DFT results

cubic ScHfCoRu [F-43m, #216] | DFT-r2SCAN | shear modulus: 79.0 GPa | Young's modulus: 203 GPa | Poisson ratio: 0.28 | density: 9.88 g/cm³ | hydrostatic bulk modulus: 156 GPa | universal anisotropy index: 0.04
cubic TaSn [P213, #198] | DFT-r2SCAN | shear modulus: 47.3 GPa | Young's modulus: 129 GPa | Poisson ratio: 0.36 | density: 12.5 g/cm³ | hydrostatic bulk modulus: 155 GPa | universal anisotropy index: 0.26